Calculated properties

HSE06 gives Cd incorporated on the Sb sublattice (next to 6 Te) in GeSb4STe6 [P-3m1] (1 in 16) (remark: doubtful: it includes the strain energy of another functional's geometry) a substitution energy E_sub of -0.29 eV.

HSE06 predicts that Al6C3N2 [R-3m] (remark: doubtful) has a calculated largest gap near EF of 0.432 eV.